* B$_2$S$_2$Te (space group I4$_1$md, tetragonal), -2.4% uniaxial strain parallel to [110]: PET-MAD-S 1.6 (machine-learned potential) volume 17 Å^3/atom